DFT results

Formula & System & Method & Remark & Result \\
\hline
8-formula-unit anatase TiO₂ supercell with 3 Ge substituted for Ti & quasi-random site occupation (one cell), zero-stress geometry & DFT (PBEsol) & the same calculation in r2SCAN+rVV10 missed its lab check; these methods wrongly put other TiO2 phases below rutile & energy relative to the rutile phase 16.8 meV per formula unit \\
Ru(cyclo[C(CH(CH2)(CH3))CHCHC(CH3)CHCH]) adsorbed on Ru(10-15) & - & optB88-vdW//rev-vdW-DF2 & the same calculation in rev-vdW-DF2 missed its lab check & formation energy (against Ru(s), CH4(g) and H2(g)) 6.22 eV \\